- 5-layer stack of BN in Ab Ba Ab Ba Ab stacking, site order: bottom to top, uppercase = anion: rev-vdW-DF2 (remark: not checked against measurements) E_VBM − E_vac (top side) -6.027 eV, conduction band edge Ec relative to the vacuum level on the upper side -1.807 eV
- R-stacked bilayer of trigonal prismatic WSe₂ with the top-layer anions directly above the bottom-layer metal atoms, in-plane lattice strained +4% along both axes, site letters run upward, cations lowercase and anions uppercase: r2SCAN+rVV10 (remark: not checked against measurements) valence band maximum at the Γ point with respect to the top-surface vacuum level -5.064 eV, layer-resolved VBM weight (layer 1, numbered bottom to top) 45 %, layer-resolved VBM weight (layer 2, numbered bottom to top) 55 %, CBM energy at the K point referenced to the top-surface vacuum level -4.358 eV, layer-projected weight of the conduction band minimum (CBM) on layer 1 from the bottom 100 %, layer-projected weight of the conduction band minimum (CBM) on layer 2 from the bottom 0.00 %